DFT results

crystal; space group; case; method; result
LuScCoSi2; C2/m, No. 12; -; r²SCAN; "Co–Si nearest-neighbor distance 2.28 angstrom; Sc–Si nearest-neighbor distance 2.74 angstrom; Lu–Si nearest-neighbor distance 2.78 angstrom"
C11H17ClO3Pd; P-1, No. 2; -; r²SCAN+rVV10; a-axis hole mass mh,a 2.2 m_0
Rb2Pt(OH)6; P-3, No. 147; -; r²SCAN+rVV10 shifted to the HSE06 gap; "long-wavelength index of refraction 1.74; electronic part of the relative permittivity (εel) 3.04; n(589 nm) 1.77; long-wavelength birefringence 0.050; birefringence Δn at 589 nm 0.054; Abbe coefficient 40"
C2H6CdCl2N10; P21/c; -; r²SCAN+rVV10; "cadmium 4d occupation number per atom 10; normalized first moment of the occupied Cd 4d projected density of states about the VBM -6.43 eV; carbon 2p occupation number per atom 2.0; normalized first moment of the occupied C 2p projected density of states about the VBM -6.66 eV; nitrogen 2p occupation number per atom 3.5; normalized first moment of the occupied N 2p projected density of states about the VBM -5.08 eV"
Ba6Bi2AsN; P21/c, No. 14; -; r²SCAN+rVV10; "elastic tensor component C11 41.6 GPa; elastic tensor component C12 27.4 GPa; elastic tensor component C13 25.4 GPa; elastic tensor component C22 46.6 GPa; elastic tensor component C23 20.6 GPa; elastic tensor component C33 56.3 GPa"
CaCoIn5; P4/mmm, No. 123; -; r²SCAN; formation energy -0.23 eV per atom
cesium persulfate; P21/c, No. 14; -; r²SCAN; "electron density-of-states effective mass 19 m_0; NC (300 K) 2.1e+21 cm^-3; gap to the next-higher conduction band 0.00 eV; hole DOS mass mdh 28 m_0; effective density of states in the valence band at 300 K 3.6e+21 cm^-3; VB1–VB2 splitting 0.00 eV"
Ta2Rh5Ge; Pbam; -; r²SCAN; "average Ta Bader charge 1.57 e; average Rh Bader charge -0.68 e; average Ge Bader charge 0.26 e"
Ca3Ni8Pd; R-3m, No. 166; -; r²SCAN+SOC; "local orbital moment on Pd for spin quantisation along the c axis 0.004 μ_B; Pd orbital moment for magnetization along the a axis 0.003 μ_B"
AlHf4N2S; P-6m2, No. 187; -; r²SCAN; formation energy -1.40 eV per atom
SrMg4Sn2; P42/mnm, No. 136; Mössbauer signal from 119Sn nuclei; r²SCAN; "Sn isomer shift δ (vs. CaSnO3 or SnO2) 1.91 mm/s; ΔEQ(Sn) -0.76 mm/s; tin electric field gradient (Vzz) 9.17 ×10²¹ V/m²; asymmetry parameter of the electric field gradient at Sn 0.05"
RbLiCd3O4; Cm, No. 8; -; r²SCAN; "electron density-of-states effective mass 0.27 m_0; NC (300 K) 3.6e+18 cm^-3; gap to the next-higher conduction band 3.79 eV; mh* 3.3 m_0; hole DOS mass mdh 4.1 m_0; effective density of states in the valence band at 300 K 2.1e+20 cm^-3"
Sc2IrGa6; Cmmm, No. 65; -; r²SCAN; "gallium 4p occupation number per atom 2.2; mean energy of the filled gallium 4p states measured from the Fermi level -3.77 eV"
VMo3; Fm-3m, No. 225; -; r²SCAN; "Re(ε) at 633 nm -1.0; ε2 at 633 nm 29"
La2SeS; Pmmn, No. 59; -; r²SCAN+rVV10; "PDOS(EF) of lanthanum 5d orbitals per eV per atom of La 0.83; PDOS(EF) of lanthanum 4f orbitals per eV per atom of La 0.21; PDOS(EF) of selenium 4p orbitals per eV per atom of Se 0.067; PDOS(EF) of sulfur 3p orbitals per eV per atom of S 0.063"
Ti3Ru2Zn; P4/mmm, No. 123; -; r²SCAN; "PDOS(EF) of titanium 3d orbitals per eV per atom of Ti 0.24; PDOS(EF) of ruthenium 4d orbitals per eV per atom of Ru 0.072; PDOS(EF) of zinc 3d orbitals per eV per atom of Zn 0.006"
Ba2Au4Ga3Sn; P-4m2, No. 115; -; r²SCAN; "barium electric field gradient (Vzz) 2.15 ×10²¹ V/m²; asymmetry parameter of the electric field gradient at Ba 0.37; magnitude of e²qQ/h at the Ba site 12.3 MHz; highest Ba NQR frequency 6.26 MHz; tin electric field gradient (Vzz) -12.8 ×10²¹ V/m²; asymmetry parameter of the electric field gradient at Sn 0.00"
wolframite-type nickel tungstate; -; -; r²SCAN+U; "nickel electric field gradient (Vzz) -0.47 ×10²¹ V/m²; asymmetry parameter of the electric field gradient at Ni 0.22; magnitude of e²qQ/h at the Ni site 1.84 MHz; highest Ni NQR frequency 0.928 MHz; tungsten electric field gradient (Vzz) 18.8 ×10²¹ V/m²; asymmetry parameter of the electric field gradient at W 0.49"
LuAgSn; P-62m, No. 189; -; r²SCAN; ρλ product along the least favorable axis 97.6 ×10⁻¹⁶ Ω m²
SrBi2F8; C2/m, No. 12; -; r²SCAN shifted to the HSE06 gap; "RI at 589 nm (29° from the c axis) 1.74; refractive index for 589 nm light polarised at an angle of 17° to the a-axis 1.76; nb(589 nm) 1.77"
SrCaNi2P2; P-3m1, No. 164; -; r²SCAN; "ħω_p (intraband, unscreened) 4.55 eV; smallest eigenvalue of the unscreened plasma frequency tensor 0.77 eV; lowest plasmon excitation energy 3.01 eV; transparency window width above the plasmon energy 0.00 eV; plasmonic quality factor −ε1/ε2 at 633 nm 0.17; solar absorptance of an opaque sample 46 %"
LaAgTe2; P2/m, No. 10; -; r²SCAN+rVV10; "elastic tensor component C44 21.4 GPa; elastic tensor component C55 7.5 GPa; elastic tensor component C66 8.6 GPa; elastic tensor component C15 1.2 GPa; elastic tensor component C25 3.0 GPa; elastic tensor component C35 -2.7 GPa"
Cr6MnFe; P4/mmm, No. 123; -; r²SCAN; "Re(ε) at 633 nm 14; ε2 at 633 nm 25"
Ba2LaB18; P4/mmm, No. 123; -; r²SCAN; "boron 2p occupation number per atom 2.5; mean energy of the filled boron 2p states measured from the Fermi level -5.04 eV"